Simulation summary

With hybrid DFT (HSE06), we obtain for an Al substitutional on Ge in α-quartz germanium dioxide (P3121) (charge 0, spin 1/2, about C1 symmetry, nucleus: Ge with 4 O at 1.72 to 1.82 Å, 1.82 Å from the atom with the most spin) (remark: HSE06, which gave the structure, may spread the hole too far; the isotropic part lacks core polarization) a principal ⁷³Ge hyperfine value (smallest in size) of 13.9 MHz, a principal ⁷³Ge hyperfine value (middle in size) of 14.3 MHz and a principal ⁷³Ge hyperfine value (largest in size) of 15.2 MHz.

With hybrid DFT (HSE06), we obtain for a Ge substitutional on Al paired with a Ge substitutional on Al in wurtzite aluminum nitride (P63mc) (charge +1, spin 1/2, about Cs symmetry, nucleus: Ge with 4 N at 1.82 to 1.89 Å, part of the defect, 3.22 Å from the atom with the most spin) (remark: this charge is never the stable one; rough, as it's sensitive to the k-mesh; the isotropic part lacks core polarization) a principal ⁷³Ge hyperfine value (smallest in size) of -1.61 MHz, a principal ⁷³Ge hyperfine value (middle in size) of -2.01 MHz and a principal ⁷³Ge hyperfine value (largest in size) of -5.67 MHz.

With hybrid DFT (HSE06), we obtain for a substitutional Cu dopant in diamond-cubic germanium (at the measured lattice, charge 0, spin 1/2, about Cs symmetry, nucleus: Ge with 4 Ge at 2.44 to 2.45 Å, 3.96 Å from the atom with the most spin, mean of 2 alike) (remark: probably depends on the cell's size; sensitive to the k-mesh; the isotropic part lacks core polarization) a principal ⁷³Ge hyperfine value (smallest in size) of -2.24 MHz, a principal ⁷³Ge hyperfine value (middle in size) of -2.36 MHz and a principal ⁷³Ge hyperfine value (largest in size) of -5.58 MHz.

With hybrid DFT (HSE06), we obtain for a Ge substitutional on Al paired with a Ge substitutional on Al in sapphire (alumina) (charge +1, spin 1/2, about C3 symmetry, nucleus: Ge with 3 O at 1.89 Å, part of the defect and with the most spin) (remark: this charge is never the stable one; the isotropic part lacks core polarization) a principal ⁷³Ge hyperfine value (smallest in size) of -1556 MHz, a principal ⁷³Ge hyperfine value (middle in size) of -1556 MHz and a principal ⁷³Ge hyperfine value (largest in size) of -1568 MHz.

With hybrid DFT (HSE06), we obtain for a vanadium substitutional on Si in zinc-blende SiGe (an ordered alloy, charge -1, spin 1, about Td symmetry, nucleus: Ge with 4 Si at 2.39 to 2.40 Å, 6.06 Å from the atom with the most spin, mean of 12 alike) (remark: the isotropic part lacks core polarization) a principal ⁷³Ge hyperfine value (smallest in size) of 1.06 MHz, a principal ⁷³Ge hyperfine value (middle in size) of 1.08 MHz and a principal ⁷³Ge hyperfine value (largest in size) of 1.45 MHz.